Nb4N3 (space group I4/mmm), Pd migration by the vacancy mechanism, on Nb's site, paired with a vacancy of Nb / RPBE on r²SCAN geometries (remark: not checked against measurements) / impurity–vacancy binding energy (positive if attractive): 0.40 eV
tetragonal (P42/nmc) ZrO2 with Se on 3.12% of the anion sites, stress-free, Zr32O62Se2 cell / HSE (remark: not checked against measurements; the tetragonal cell is distorted, and is tetragonal only on average) / pseudocubic short-axis length: 5.145 Å / intermediate pseudo-cubic cell parameter: 5.153 Å / pseudocubic long-axis length: 5.324 Å
hydroxylated α-Al2O3(0001), with 15.3 bridging OH per nm², gain peak (mostly the symmetric C-H stretch of CH3 bonded to C) in the infrared difference spectrum (after less before, reacting groups only, field normal to the surface, 20 cm-1 line width) of the step O-H* + Si(nPr)Cl3 → O-Si(nPr)Cl2* + HCl, 1.4 nm² cell / r²SCAN+rVV10 (remark: such values missed their lab check in r2SCAN+rVV10; the product may have lower forms) / harmonic normal-mode frequency: 2985 cm⁻¹
GaN(10-10), with one NH2 on each top Ga and one H on each top N, N atom (in CH5GaN; bonded to 2 H and Ga; accepting 2 H bonds from N) of the adsorbed product of the step N-GaMe2* + NH3 → N-GaMe(NH2)* + CH4 (earlier: GaMe3 binds at N-H and loses Me as CH4), coverage 1.01 per nm² / HSE06 ΔSCF on r²SCAN+rVV10 geometries (remark: its lab check passed, but had no case like this; the product may have lower forms) / binding energy Eb of the nitrogen 1s level with respect to the vacuum level of the surface without adsorbates (calibrated to one measured line): 402.08 eV / XPS chemical shift of N 1s from the substrate component: 0.89 eV
bare Ag(111) following bromine adsorption, 3.5 × 10¹⁴ cm⁻² Br added, 0.86 nm² supercell / r²SCAN+rVV10 (remark: from a provisional projection) / initial-state average ICOHP of the back bonds to Ag left unbroken, for surface Ag that gains 1 added Br neighbors: -0.62 eV / mean ICOHP of the intact Ag–Ag back bonds after modification, for surface Ag bonded to 1 added Br: -0.59 eV
amorphous 5:1:3 indium-gallium-zinc oxide, In atom (bonded to 6 O; 3.81 Å from the defect) at an O vacancy holding one H (charge -1; as H on metal; the missing O was bonded to 2 In, 1 Ga and 1 Zn; nearest metals Ga at 1.8 Å, In at 2.1 Å, In at 2.2 Å, Zn at 2.2 Å and In at 3.5 Å) / LAK on r²SCAN geometries (remark: such values missed their lab check, which had only other elements; a learned potential made the glass; it may ionize in a larger cell; metals trap two of the electrons, and in HSE06 such forms are almost never as stable as charge +1) / ¹¹⁵In C_Q: -169 MHz
otherwise clean AlAs(110), reaction C2H5* + H* → C2H6(g) (recombinative desorption) at two top atoms that face each other across a trough (Al-C2H5 and As-H), 1.36 nm² cell / r²SCAN+rVV10 / TS distance between the C and H atoms that become bonded: 1.53 Å / transition-state interatomic distance of the Al–C bond broken in the reaction: 2.11 Å / transition-state interatomic distance of the As–H bond broken in the reaction: 1.81 Å / lower bound on ν‡ (imaginary mode, absolute value): 1154 cm⁻¹
reaction Cu(P(CH3)3)(Cp)* → Cu(cyclo[CCHCHCHCH])(P(CH3)3)* + H* on Al/Cu-terminated θ-CuAl2(101) / rev-vdW-DF2 / length of the breaking C-H bond in the transition state: 1.75 Å / ν‡ (magnitude of the imaginary frequency, fixed slab): 1030 cm⁻¹ / transition-state net Bader charge of the adsorbate: -1.02 e / ZPE difference between transition state and initial state: -0.16 eV
In-Zn-O in the amorphous phase (In:Zn at. ratio 1:1), In atom (neighbours O at 2.09, 2.14, 2.17, 2.23 and 2.46 Å; H at 1.83 Å; nearest metal Zn at 2.80 Å; 1.83 Å from the defect) at an O vacancy holding two H (charge 0; as two H on metals; the missing O was bonded to 3 In and 1 Zn; nearest metals Zn at 1.9 Å, In at 2.1 Å, In at 2.2 Å, In at 2.8 Å and In at 3.0 Å) / LAK ΔSCF on r²SCAN geometries (remark: not checked against measurements; a learned potential made the glass) / ΔBE(In 3d) relative to the In mean in the defect-free film: -0.18 eV
Nb-doped MgZnO2 (Pmc2₁), 12.5% Nb_Mg, 2.6×10²¹ cm⁻³, ordered alloy, periodic dopants in charge state q = 0, undoped lattice parameters from r2SCAN, w/o SOC / LAK on r²SCAN geometries (remark: the same calculation in HSE06 missed its lab check) / theoretical doping-induced band gap change between the host-like band edges: 0.054 eV
bare θ-TaN(0001), Ta termination, ordered monolayer of the phosphonic acid C12H27O3P (R-PO(OH)2 → RPO3H* + ½ H2, R = dodecyl), 3.36 molecules/nm², 1 per cell / rev-vdW-DF2 (remark: this kind of calculation missed its lab check; a packing that reacted further is lower, so the layer may not last) / SAM thickness (uncoated surface's top atom to molecules' top atom, H atoms excluded): 12.5 Å
rhombohedral NbLiO3 (space group R3c, #161), copper at the niobium position (Cu_Nb) / HSE (remark: less sure for a partly filled d or f shell; the host's gap is unsure; this method missed its lab check) / (4−/3−) level relative to the valence band maximum: 4.21 eV / (4−/3−) level's depth below the conduction band minimum: 0.92 eV
single Re atom on freestanding monolayer 1H-MoSe2 with one Mo and its six coordinating Se atoms removed / rev-vdW-DF2 on r²SCAN+rVV10 geometries (remark: not checked against measurements; the empty opening is metastable; a trap on the path costs more to leave; leaving the opening costs more) / through-plane migration barrier across the sheet from the landing site: 0.74 eV
Pd2Si (space group P-62m, #189), bound He–vacancy pair, with the vacancy on the Pd site,, most favorable of the nonequivalent Pd sites, He surrounded by 5 Si and 12 Pd atoms / r²SCAN / minimum He-Si distance: 2.72 Å / minimum He-Pd distance: 2.75 Å / distance from He to the nearest ideal Pd lattice site (vacant): 0.13 Å
SiH3SiH2 on nickel-terminated δ-Ni2Si(100) (axes b < a < c) with a pre-existing chlorine coverage of 5.7 atoms per nm², supercell area of 1.05 nm² / rev-vdW-DF2 (remark: the layer rearranges into a higher form than its reference, and a lower one may exist; an adsorbate has partly split) / net QTAIM charge on the adsorbate: 0.43 e / ΔΦ (after minus before adsorption): -0.47 eV / ω_max of the adsorbate (harmonic): 2164 cm⁻¹
dissociation of Mo(N(CH3)2)4* into Mo(CH3NCH2)(N(CH3)2)3* and H* on Mo(110) with 14.3 preadsorbed Zn atoms per nm², supercell area of 1.75 nm² / harmonic transition-state theory on RPBE//rev-vdW-DF2 (remark: the barrier may be too high, as the path starts above the reactants' lowest state; may be too fast, as any rise to the separated fragments isn't counted) / base-10 logarithm of the forward reaction rate constant in s⁻¹ at 200 °C: -22.4 / base-10 logarithm of the forward reaction rate constant in s⁻¹ at 300 °C: -16.8 / base-10 logarithm of the forward reaction rate constant in s⁻¹ at 400 °C: -12.8 / log10 of the reaction probability per incident gas molecule at 300 °C: -34.0